Simulation summary

- BC(a) → B(a) + C(a) step on the Al3Ti(110) slab terminated by Al: rev-vdW-DF2 (remark: the saddle has no imaginary mode on a rigid slab; the surface itself rearranges) transition-state B–C bond length for the bond being broken 3.04 Å, total net Bader charge of the adsorbed species in the TS geometry -4.31 e, ZPE difference between transition state and initial state -0.03 eV
- surface reaction BC(ads) → B(ads) + C(ads) on Mo(110): rev-vdW-DF2 transition-state B–C bond length for the bond being broken 2.29 Å, magnitude of the imaginary vibrational wavenumber at the saddle point, slab kept rigid 255 cm-1, total net Bader charge of the adsorbed species in the TS geometry -1.53 e, ZPE difference between transition state and initial state -0.07 eV